With ωB97M-V//ωB97X-D3(BJ), we obtain for gaseous InCl2(NEtMe) (name: dichloro(ethylmethylamido)indium) an In 5s weight in the excess-electron MO of the relaxed anion of 34 %, an In 5p weight in the excess-electron MO of the relaxed anion of 23 %, a Cl 3p weight in the excess-electron MO of the relaxed anion of 16 %, a N 2p weight in the excess-electron MO of the relaxed anion of 15 %, a fraction of the relaxed anion's excess-electron orbital outside the occupied free-atom shells of 7 % and an RMS radius of the excess-electron orbital in the relaxed anion of 2.2 Å.

With ωB97M-V//ωB97X-D3(BJ), we obtain for gaseous InMe(OSiH3) (name: methyl(siloxo)indium) an In 5s weight in the excess-electron MO of the relaxed anion of 32 %, an In 5p weight in the excess-electron MO of the relaxed anion of 29 %, a C 2p weight in the excess-electron MO of the relaxed anion of 25 %, a fraction of the relaxed anion's excess-electron orbital outside the occupied free-atom shells of 5 % and an RMS radius of the excess-electron orbital in the relaxed anion of 2.1 Å.